Simulation summary

Within HSE06 hybrid DFT, Co4Cu3 (No. 139) (-1% axial strain in the [100] direction) is found to have a calculated band gap of 0.0 eV.
Rh4CuAl5 (P4/mmm) (+2.4% biaxial strain in the (001) plane) was studied in r2SCAN meta-GGA, where its energy relative to the unstrained cell equals 15.43 meV/atom and its mean in-plane stress, positive in tension equals 7.476 GPa.
Within HSE06 hybrid DFT, RbInI4O12 (No. 5) is found to have a mean distance from the In site to its 4 nearest neighbours of 2.155 Å.
Within MACE-MPA-0 (machine-learned potential), Ru7Pt (No. 187) is found to have an energy of formation of 0.0 eV/atom.